AM05 predicts that Zr₂Ni₂Sb (P4/mbm) has a calculated band gap of 0.00 eV. r²SCAN gives ZrIr₂Co (C2/m) a calculated band gap of 0.00 eV. HSE gives the AgCu₅ (010) surface (Cmmm) (10.9 Å thick layer) a calculated band gap of 0.00 eV. GGA-PBEsol gives the Ti₃TaIn₂ (10-10) surface (P-3m1) (12.1 Å thick layer) a calculated band gap of 0.00 eV. HSE predicts that the Cu₃SbTe₄ (100) surface (I-42m) (6.0 Å thick layer) has a calculated band gap of 0.00 eV. r²SCAN gives MnCoPdAu₆ (Cm) a calculated band gap of 0.00 eV. HSE predicts that Cu₄Zn₂Si₂S₆TeSe (Pm) has a calculated band gap of 1.62 eV. HSE gives the Mg₃Sc₄Cu (110) surface (P4/mmm) (4.6 Å thick layer) a calculated band gap of 0.00 eV. HSE gives Na4H4ClF7 (Cm) a calculated band gap of 7.39 eV. PBEsol+SOC predicts that Ba2PrSbO6 (R-3) has a calculated band gap of 0.00 eV. HISS gives the (010) surface of AgCuGeSe3 (Cc) (18.1 Å film) a calculated band gap of 1.12 eV. vdW-DF2 predicts that a (001) film of Mg2Zr2Zn (about 10 Å thick (on the ordered crystal's own axes), with Hg for the outermost Mg) has a calculated band gap of 0.00 eV. HSE gives Sc3PdNi2 (P4/mmm) a calculated band gap of 0.00 eV. BEEF-vdW predicts that a (100)-cut slab of Au₂InSn (t_film ≈ 8 Å, surface ∥ parent {11-20}_hex, Sb replacing the outermost In) has a calculated band gap of 0.00 eV. N12 predicts that VMoN₂ (Pmm2) has a calculated band gap of 0.00 eV. revM06 gives CuGaBr4 (C2) a calculated band gap of 5.35 eV. GAM predicts that the (100) surface of YCuAs2 (I4/mmm) (9.6 Å film) has a calculated band gap of 0.00 eV. Measurements on bulk ZnO (phase not stated) find a band gap of 3.2 eV (probably optical gap). HSE predicts that the (110) facet of ZnO (zinc monoxide) (I4cm) (4.5 Å thick layer) has a calculated band gap of 2.72 eV. HSEsol gives the LaCrAs₂ (11-20) surface (R-3m) (8.0 Å thick layer) a calculated band gap of 0.00 eV. HSE gives the CaCoNiGe₂ (100) surface (I-4m2) (7.9 Å thick layer) a calculated band gap of 0.00 eV. HSE predicts that La2AsTe (R-3m) has a calculated band gap of 0.00 eV. HSE gives the In₆Ga₂Bi (010) surface (C2/m) (9.4 Å thick layer) a calculated band gap of 0.00 eV. HSE predicts that the (001) surface of Na2Li2HfO4 (C2/m) (18.4 Å film) has a calculated band gap of 4.21 eV. HSE gives the MgCu₅ (100) surface (C2/m) (7.8 Å thick layer) a calculated band gap of 0.00 eV. MS0 gives Hf₂ZnAl₃ (R-3m) a calculated band gap of 0.00 eV. HSE predicts that the (11-20) surface of MoRu2Co (P-6m2) (4.0 Å film) has a calculated band gap of 0.00 eV. HSE gives CaCu2AsP (P3m1) a calculated band gap of 0.00 eV. Experiment gives bulk InP (zinc blende, F-43m) a band gap of 1.34 eV (300 K). HSE12s predicts that the zinc-blende indium monophosphide (110) surface (14.5 Å thick layer) has a calculated band gap of 1.74 eV. BEEF-vdW predicts that the TiNbMoZn (110) surface (P4mm) (6.9 Å thick layer) has a calculated band gap of 0.00 eV. HSEsol predicts that a (001)-cut slab of YScSb₂ (~8 Å slab cut parallel to {110} of the cubic parent structure, with Bi occupying the outermost Sb sites) has a calculated band gap of 0.00 eV. r²SCAN+rVV10 predicts that Cu₂ZnAl₂ (Pmmn) has a calculated band gap of 0.00 eV. HSE gives the (010) surface of PtGeTe (Pca21) (12.6 Å film) a calculated band gap of 0.26 eV.